Simulation summary

With GGA-PBEsol, we obtain for Sc2Mn2CoAl (C2/m) a mean atomic volume of 14.2 Å3/atom.
With SCAN+rVV10, we obtain for the (001) surface of PtPd6Au2 (C2/m) (15.8 Å film) a work function φ of 5.32 eV.
With GGA-PBEsol, we obtain for TiPdAl (P6_3/mmc) a N(E) within ~0.2 eV of E_F of 0.714 states/eV per atom.
Calculations on the (10-11) BaCaBiBr surface (R-3m) (thickness t = 4.5 Å) with r2SCAN+rVV10 yield a computed lowest direct bandgap of 2.043 eV.